{"formula": "amorphous InGaZnO4 (cooled at 270 K/ps)", "case": "O atom (bonded to 1 In and 2 Ga; 3.10 Å from the defect) at an O vacancy (charge +2; the missing O was bonded to 1 In and 2 Ga; nearest metals Ga at 1.6 Å, Ga at 2.1 Å, In at 2.3 Å, In at 3.3 Å and Zn at 3.6 Å)", "xc": "HSE06 on r2SCAN geometries", "remark": "such values missed their lab check; a learned potential made the glass; includes a lasting rearrangement of the glass", "quadrupole coupling C_Q of ¹⁷O [MHz]": 5.90}
{"formula": "indium gallium oxide (amorphous, 2 In per 1 Ga)", "case": "O atom (bonded to 1 In and 2 Ga; 2.56 Å from the defect) at interstitial H (charge -1; as a hydroxyl; nearest metals In at 2.5 Å, Ga at 2.5 Å, In at 2.6 Å, In at 2.6 Å and In at 2.9 Å)", "xc": "LAK on r2SCAN geometries", "remark": "such values missed their lab check; a learned potential made the glass; it may ionize in a larger cell; metals trap two of the electrons, and in HSE06 such forms are almost never as stable as charge +1; includes a lasting rearrangement of the glass", "quadrupole coupling C_Q of ¹⁷O [MHz]": 2.45}
{"formula": "indium zinc oxide (amorphous, 1 In per 3 Zn)", "case": "O atom (bonded to 3 Zn; 2.97 Å from the defect) at an O vacancy holding one H (charge +1; as H on metal; the missing O was bonded to 4 Zn; nearest metals Zn at 1.7 Å, Zn at 2.0 Å, Zn at 2.4 Å, Zn at 2.6 Å and Zn at 3.4 Å)", "xc": "HSE06 on r2SCAN geometries", "remark": "such values missed their lab check; a learned potential made the glass; includes a lasting rearrangement of the glass", "quadrupole coupling C_Q of ¹⁷O [MHz]": -3.09}
{"formula": "amorphous Ga2O3 (a-Ga2O3)", "case": "O atom (bonded to 3 Ga; 3.50 Å from the defect) at interstitial H (charge -1; as a hydroxyl; nearest metals Ga at 2.4 Å, Ga at 2.4 Å, Ga at 2.8 Å, Ga at 3.0 Å and Ga at 3.3 Å)", "xc": "LAK on r2SCAN geometries", "remark": "such values missed their lab check; a learned potential made the glass; metals trap two of the electrons, and in HSE06 such forms are almost never as stable as charge +1; includes a lasting rearrangement of the glass", "quadrupole coupling C_Q of ¹⁷O [MHz]": 5.21}
{"formula": "amorphous In-Ga oxide (In:Ga = 3:1)", "case": "O atom (bonded to 3 In; 3.35 Å from the defect) at an O vacancy holding two H (charge +2; as one H on metal and a hydroxyl; the missing O was bonded to 2 In and 2 Ga; nearest metals Ga at 2.0 Å, In at 2.2 Å, Ga at 2.2 Å, In at 2.7 Å and Ga at 3.4 Å)", "xc": "r²SCAN", "remark": "such values missed their lab check; a learned potential made the glass", "quadrupole coupling C_Q of ¹⁷O [MHz]": 3.22, "field-gradient asymmetry η": 0.10}
{"formula": "amorphous In-Ga-Zn oxide (In:Ga:Zn = 1:3:2)", "case": "O atom (bonded to 1 In, 1 Ga and 2 Zn at 1.96 to 2.28 Å), defect-free, quenched sample 1", "xc": "HSE06 on r2SCAN geometries", "remark": "such values missed their lab check; a learned potential made the glass; the sign means little, as η is near 1", "quadrupole coupling C_Q of ¹⁷O [MHz]": 2.28}
{"formula": "amorphous indium gallium zinc oxide with an atomic ratio of In:Ga:Zn = 2:1:1", "case": "O atom (bonded to 3 In and 1 Zn; 3.27 Å from the defect) at an O vacancy holding one H (charge +1; as H on metal; the missing O was bonded to 2 In and 1 Ga; nearest metals In at 2.1 Å, In at 2.1 Å, Ga at 2.8 Å, Zn at 3.7 Å and Ga at 3.9 Å)", "xc": "HSE06 on r2SCAN geometries", "remark": "such values missed their lab check; a learned potential made the glass; includes a lasting rearrangement of the glass", "quadrupole coupling C_Q of ¹⁷O [MHz]": 2.83}
{"formula": "amorphous indium gallium zinc oxide with an atomic ratio of In:Ga:Zn = 2:2:1", "case": "O atom (bonded to 2 Ga and 1 Zn at 1.84 to 2.02 Å), defect-free, quenched sample 5", "xc": "LAK on r2SCAN geometries", "remark": "such values missed their lab check; a learned potential made the glass", "quadrupole coupling C_Q of ¹⁷O [MHz]": 5.25}
{"formula": "amorphous indium gallium zinc oxide with an atomic ratio of In:Ga:Zn = 5:1:3", "case": "O atom (bonded to 4 In; 2.79 Å from the defect) at interstitial H (charge +1; as a hydroxyl; nearest metals In at 2.6 Å, Zn at 2.6 Å, In at 2.6 Å, In at 2.6 Å and In at 2.7 Å)", "xc": "LAK on r2SCAN geometries", "remark": "such values missed their lab check; a learned potential made the glass", "quadrupole coupling C_Q of ¹⁷O [MHz]": 1.67}
{"formula": "amorphous indium gallium zinc oxide with an atomic ratio of In:Ga:Zn = 1:1:2", "case": "O atom (bonded to 1 Ga and 3 Zn; 2.64 Å from the defect) at interstitial H (charge -1; as H on metal; nearest metals Ga at 1.7 Å, In at 1.9 Å, Zn at 2.7 Å, In at 3.1 Å and Zn at 3.2 Å)", "xc": "r²SCAN", "remark": "such values missed their lab check; a learned potential made the glass; usually not the lowest form at this charge", "quadrupole coupling C_Q of ¹⁷O [MHz]": -1.74, "field-gradient asymmetry η": 0.74}
{"formula": "amorphous indium gallium zinc oxide with an atomic ratio of In:Ga:Zn = 3:2:1", "case": "O atom (bonded to 3 In and 1 Ga; 3.29 Å from the defect) at interstitial H (charge -1; as H on metal; nearest metals In at 1.9 Å, In at 1.9 Å, Zn at 2.7 Å, In at 3.2 Å and In at 3.3 Å)", "xc": "HSE06 on r2SCAN geometries", "remark": "such values missed their lab check; a learned potential made the glass; usually not the lowest form at this charge", "quadrupole coupling C_Q of ¹⁷O [MHz]": -2.76}
{"formula": "indium gallium oxide (amorphous, 1 In per 1 Ga)", "case": "O atom (bonded to 1 In and 2 Ga at 1.83 to 2.09 Å), defect-free, quenched sample 3", "xc": "r2SCAN with semicore states", "remark": "such values missed their lab check; a learned potential made the glass", "quadrupole coupling C_Q of ¹⁷O [MHz]": 5.77}
{"formula": "gallium zinc oxide (amorphous, 2 Ga per 1 Zn)", "case": "O atom (bonded to 2 Ga and 2 Zn; 2.75 Å from the defect) at an O vacancy holding one H (charge +1; as H on metal; the missing O was bonded to 2 Ga and 1 Zn; nearest metals Ga at 1.8 Å, Zn at 2.2 Å, Ga at 2.8 Å, Ga at 3.1 Å and Ga at 3.3 Å)", "xc": "r²SCAN", "remark": "such values missed their lab check; a learned potential made the glass", "quadrupole coupling C_Q of ¹⁷O [MHz]": -2.45, "field-gradient asymmetry η": 0.75}
{"formula": "amorphous In2O3 (a-In2O3)", "case": "O atom (bonded to 4 In at 2.10 to 2.23 Å), defect-free, quenched sample 3", "xc": "r2SCAN with semicore states", "remark": "such values missed their lab check; a learned potential made the glass", "quadrupole coupling C_Q of ¹⁷O [MHz]": 2.48}
{"formula": "indium zinc oxide (amorphous, 1 In per 1 Zn)", "case": "O atom (bonded to 2 In and 2 Zn; 2.83 Å from the defect) at an O vacancy holding two H (charge 0; as two H on metals; the missing O was bonded to 2 In and 1 Zn; nearest metals Zn at 1.9 Å, In at 2.0 Å, In at 2.1 Å, In at 3.1 Å and In at 3.4 Å)", "xc": "LAK on r2SCAN geometries", "remark": "such values missed their lab check; a learned potential made the glass; includes a lasting rearrangement of the glass", "quadrupole coupling C_Q of ¹⁷O [MHz]": 2.47}
{"formula": "amorphous In-Ga oxide (In:Ga = 1:2)", "case": "O atom (bonded to 1 In and 2 Ga; 3.45 Å from the defect) at an O vacancy holding one H (charge +1; as H on metal; the missing O was bonded to 2 In and 2 Ga; nearest metals Ga at 1.8 Å, Ga at 2.2 Å, In at 2.3 Å, In at 2.7 Å and Ga at 3.5 Å)", "xc": "r²SCAN", "remark": "such values missed their lab check; a learned potential made the glass; includes a lasting rearrangement of the glass", "quadrupole coupling C_Q of ¹⁷O [MHz]": 5.71, "field-gradient asymmetry η": 0.42}
{"formula": "amorphous indium gallium zinc oxide with an atomic ratio of In:Ga:Zn = 4:1:1", "case": "O atom (bonded to 3 In and 1 Ga at 2.02 to 2.30 Å), defect-free, quenched sample 4", "xc": "r2SCAN with semicore states", "remark": "such values missed their lab check; a learned potential made the glass", "quadrupole coupling C_Q of ¹⁷O [MHz]": -2.21}